{"formula": "Pa2SbAs", "sg": "R-3m", "xc": "r²SCAN, intrinsic part, bands filled at 300 K", "σSH (r2SCAN, spin ∥ spin current) [ħ/e S/cm]": 20, "r2SCAN SHC [ħ/e S/cm]": -382}
{"formula": "CuNa2AsS4", "sg": "C2", "xc": "r2SCAN meta-GGA", "crystal density [g/cc]": 2.95, "cohesive energy [eV/atom]": 3.28}
{"formula": "GdFeNi2", "sg": "R-3m", "xc": "r2SCAN meta-GGA", "crystal density [g/cc]": 9.16, "decomposition energy ΔEd (compound minus competing phases) [meV/atom]": 14, "cohesive energy [eV/atom]": 4.74, "DOS at EF [per eV per atom]": 0.56}
{"formula": "Zn2HgTe3", "sg": "Cmc21", "xc": "HSE06 hybrid DFT", "theoretical band gap [eV]": 1.4}
{"formula": "W2LuCsO8", "sg": "P-3m1", "xc": "r2SCAN meta-GGA", "shear modulus μ [GPa]": 17, "Young's modulus of elasticity [GPa]": 41}
{"formula": "Sn2Pb2Cu4Li7Na", "sg": "P-42m", "xc": "r2SCAN meta-GGA", "net magnetic moment μ [μ_B/atom]": 0.0}
{"formula": "(0001)-oriented TiHgSe2 surface", "sg": "P-3m1", "xc": "r²SCAN+rVV10", "specific surface energy [J/m2]": 0.2}
{"formula": "L12 In3Sc", "xc": "r2SCAN meta-GGA", "crystal density [g/cc]": 7.14, "decomposition energy ΔEd (compound minus competing phases) [meV/atom]": -18, "cohesive energy [eV/atom]": 3.20, "DOS at EF [per eV per atom]": 0.52}